monoclinic In3ScY2Se6 (C2/m, No. 12), substitutional Gd on the Y site, substitution level 1/6 by r2SCAN (remark: doubtful) → calculated electronic gap between occupied and empty levels 0.763 eV
wurtzite GaAs (P63mc), Mo substituting for Ga, 1 in 18 by HSE06 (remark: doubtful: the run may have ended in a false, metastable or unconverged electronic or spin state) → calculated electronic gap between occupied and empty levels 0.000 eV
2H-CuScO2, substitutional vanadium on the Sc site, substitution level 1/8 by PBEsol → calculated electronic gap between occupied and empty levels 0.000 eV
monoclinic CdAt3 (C2, No. 5), neutral At vacancy defect (site 3 of 4), 32-site supercell by DD-r2SCANH → calculated electronic gap between occupied and empty levels 1.610 eV, net μ_spin per cell 1 Bohr magnetons, highest spin magnetic moment among all atomic sites 0.118 Bohr magnetons
monoclinic GeCu2O4 (C2/c, No. 15), substitutional Fe on the Cu site, substitution level 1/8 by LDA (remark: doubtful: the moment doesn't fit the electron count, so bands are partly filled on this k-mesh) → calculated electronic gap between occupied and empty levels 0.000 eV
Sc3BSn (Pm-3m), C substituting for B, 12.5% C by PBEsol → calculated electronic gap between occupied and empty levels 0.000 eV
AgAuGa2Se4 (I-4), Sn substituting for Ga (site 2 of 2), 12.5% Sn by PBEsol → calculated electronic gap between occupied and empty levels 0.000 eV
orthorhombic PbCdKCs (Ama2, No. 40), substitutional In on the Pb site, substitution level 1/8 by vdW-DF2 → calculated electronic gap between occupied and empty levels 0.016 eV
monoclinic Sn2Sr6O (P2_1/c, No. 14) by BEEF-vdW → calculated electronic gap between occupied and empty levels 0.042 eV
monoclinic Bi2FeF8 (C2/m, No. 12) by HSE06 → calculated electronic gap between occupied and empty levels 2.905 eV, highest spin magnetic moment among all atomic sites 3.569 Bohr magnetons
trigonal Sn5Ge5Si6 (P3m1, No. 156), neutral Si vacancy defect (site 3 of 6), 48-site supercell by PBEsol → calculated electronic gap between occupied and empty levels 0.000 eV
rhombohedral AlInSb2 (R3m, No. 160), substitutional Ge on the Al site (site 2 of 2), substitution level 1/8 by PBEsol → calculated electronic gap between occupied and empty levels 0.000 eV
monoclinic ZrCu2Tl2S4 (C2/m, No. 12), neutral antisite S on the Cu sublattice, 27-site supercell by HSE06 → calculated electronic gap between occupied and empty levels 0.000 eV
trigonal Sn3Br2I4 (P-3m1, No. 164), substitutional In on the Sn site (next to 3 Br and 3 I), substitution level 1/12 by revPBE0 → calculated electronic gap between occupied and empty levels 1.182 eV
B20 ruthenium monosilicide, substitutional Ni on the Si site, substitution level 1/16 by MN12-SX (remark: doubtful: a hybrid seldom loses a moment, so this one has probably kept a false state from its start) → calculated electronic gap between occupied and empty levels 0.164 eV, net μ_spin per cell 0.000 Bohr magnetons, highest spin magnetic moment among all atomic sites 1.051 Bohr magnetons
orthorhombic Si8C7Ge (Amm2, No. 38), substitutional N on the C site (site 1 of 4), substitution level 1/14 by BEEF-vdW → calculated electronic gap between occupied and empty levels 0.000 eV
orthorhombic ZnCu2GeS2Se2 (Fmm2, No. 42), substitutional Ga on the Ge site, 20% Ga-doped by PBEsol → calculated electronic gap between occupied and empty levels 0.000 eV
trigonal Sn5Ge3Si4 (P3m1, No. 156), neutral antisite Ge on the Si sublattice (site 1 of 4), 36-site supercell by r2SCAN → calculated electronic gap between occupied and empty levels 0.000 eV
molybdic oxide-II, substitutional P on the Mo site, 25% P-doped by HSE12 → calculated electronic gap between occupied and empty levels 3.035 eV, net μ_spin per cell 1 Bohr magnetons, highest spin magnetic moment among all atomic sites 0.640 Bohr magnetons
orthorhombic AlIn2BSb4 (Pmm2, No. 25) by LDA → calculated electronic gap between occupied and empty levels 0.000 eV
monoclinic GaIn3As4 (Pm, No. 6), neutral As self-interstitial, 32-site supercell by vdW-DF2 → calculated electronic gap between occupied and empty levels 0.000 eV
cubic Sc4C3 (I-43d, No. 220) by PBEsol → calculated electronic gap between occupied and empty levels 0.193 eV, calculated largest gap near EF 0.293 eV
haydeeite (MgH6Cu3O6Cl2), substitutional F on the O site, substitution level 1/18 by r2SCAN → calculated electronic gap between occupied and empty levels 0.574 eV
Zr4CoAg (P4/mcc), Nb substituting for Zr, 1 in 16 by HSE06 → calculated electronic gap between occupied and empty levels 0.000 eV